Compound; Symmetry; System; Method; Remark; Lattice thermal conductivity suppression (1 − κL/κL,0) at 300 K [%]; Excess thermal resistivity at 300 K [m K/kW]
AlAs (aluminum arsenide); -; F_As defect, 1×10²⁰ cm⁻³ defects in the +2 charge state, F displaced from the lattice site on relaxation, without phonon–carrier scattering; HSE06 (partly with r²SCAN force constants) + T-matrix and Boltzmann transport; "the same calculation in r2SCAN missed its lab check on dopants that give free carriers; the defect's scattering is probably a little low"; 74; 29
rutile stannic oxide; P4_2/mnm, tetragonal; In_Sn defect, defect charge -1, conc. 1E20 cm-3, w/o free-carrier scattering, directional avg.; PBEsol (partly with r²SCAN force constants) + T-matrix and Boltzmann transport; "the same calculation in r2SCAN missed its lab check on dopants that give free carriers; the defect's scattering is probably a little low"; 6.0; 1.7
4H-silicon carbide; P6_3mc, hexagonal; Fe_Si defect, 4H, Si(h) site, neutral defects at 1×10²⁰ cm⁻³, directionally averaged; HSE06 (partly with r²SCAN force constants) + T-matrix and Boltzmann transport; "the same calculation in r2SCAN missed its lab check; from a small supercell, whose images affect the defect strongly"; 43; 1.6
cubic gallium(III) arsenide; -; Br substitutional on As, q = +2, defect density 1×10²⁰ cm⁻³, without phonon-carrier scattering; HSE06 (partly with r²SCAN force constants) + T-matrix and Boltzmann transport; "the same calculation in r2SCAN missed its lab check on dopants that give free carriers; the defect's scattering is probably a little low"; 45; 18